Simulation summary

| crystal | case | theory | remark | result |
|---|---|---|---|---|
| bare Co(0001) | surface Co atom (bonded to 9 Co, and to N of the adsorbate; 0.4 Å above the adsorbate-free surface's top heavy atom) beside intact adsorbed SiMe3(NMe2), coverage 1.19 per nm² | PBEsol ΔSCF on r2SCAN+rVV10 geometries | its lab check passed, but had no case like this; about the mean of a spin-split line | Co 2p3/2 BE shift from the substrate signal -0.21 eV |
| pristine CoSi2(111) terminated by a complete Si–Co–Si triple layer | Co atom (in C4CoO4; bonded to 4 C, and to Si of the surface; Co-C 1.75 to 2.02 Å, Co-surface Si 2.28 Å) of reacted Co2(CO)8 (split into 2 × C4CoO4 (on Co and Si)), at a coverage of 0.91/nm² | r2SCAN ΔSCF on r2SCAN+rVV10 geometries | its lab check passed, but had no case like this; other products may be lower; less sure for a transition metal in a compound | Co 2p3/2 BE shift from the substrate signal 1.13 eV; Co 2p3/2 CLS in the initial-state approximation, relative to the substrate peak 1.05 eV; screening component of the substrate-referenced cobalt 2p3/2 binding-energy shift 0.08 eV |